Simulation summary

Within Stillinger-Weber (force field), Cd5Hg3Te8 (Pm) (+1.5% biaxial strain in the (010) plane) is found to have a volume of 34.4 Å³/atom.
Within SevenNet-l3i5 (machine-learned potential), VWO5 (Pmn21) is found to have a volume of 13.4 Å³/atom.
GaSb (Pm3̄m) was studied in RPBE, where its energy of formation equals 0.15 eV/atom. As measured, GaSb (F-43m) has a formation enthalpy of -41.8 kJ/mol, or -0.217 eV/atom (298 K).
Within DFT (PBEsol), AgAu₂Sn (Pmm2) (with the lattice vectors of AgCu₂Sn) is found to have a mean distance to the nearest neighbour of 2.731 Å and a mean distance from the Au site to its 12 nearest neighbours of 2.795 Å.
monoclinic LiYO₂ (P2₁/c) (-1.2% [010] uniaxial strain) was studied in DFT (PBEsol) (remark: doubtful), where its hole mass (harmonic mean over directions) equals 1.411 m_e.
FeCoPt₂ (Pmmm) was studied in WC, where its net moment equals 0.53 μB/atom.
Cd₄ZnSeS₄ (Cm) (-2.4% [010] uniaxial strain) was studied in BLYP, where its volume equals 26.2 Å³/atom.
Within GW (G₀W₀@PBE), zinc-blende GaP is found to have a calculated smallest direct gap of 2.293 eV. When it is measured, the smallest direct gap is 2.78 eV (zincblende, 300 K).
Within DFT-LDA, Cs₂Ge₂Cl₃Br₃ (Cm) ((001) in-plane biaxial strain of +2.4%, no out-of-plane cell relaxation) is found to have a mean distance to the nearest neighbour of 2.750 Å, a shortest distance from Cs to its first shell of neighbours of 3.687 Å and a longest distance from Cs to its first shell of neighbours of 3.889 Å.
InP (Pa3̄) (with the lattice vectors of InAs) was studied in DFT (PBEsol), where its lowest optical phonon at the zone centre (negative if imaginary) equals 52.69 cm⁻¹.
Sc5NiSb3 (P63/mcm) was studied in MACE-MPA-0 (machine-learned potential), where its bulk modulus equals 69 GPa.
CaZrTe₃ (P6₃/mmc) was studied in PW91 (remark: doubtful: it includes the strain energy of another functional's geometry), where its energy of formation equals -0.87 eV/atom.